DFT results

compound, symmetry, theory, result, observed
trigonal InSn2GeTe, #164, r2SCAN+rVV10, magnetic moment 0.00 μB per atom, -
monoclinic Mn5O8 (manganese oxide), #12, DFT (r2SCAN), density 4.98 g/cm³, "density 4.85 g/cm³ (monoclinic, 293 K)"